Calculated properties

InCu₂Y₂ [P4/mbm] | r²SCAN | energy of formation: -0.4 eV per atom
In₂Rh [Fddd] | PBEsol | energy of formation: -0.4 eV per atom
Mg₃Na₄Sb₂O₁₀ [C2] | r²SCAN | energy of formation: -2.2 eV per atom
Ba2Ca2Bi2O [I4/mmm] | r2SCAN+rVV10 | energy of formation: -1.8 eV per atom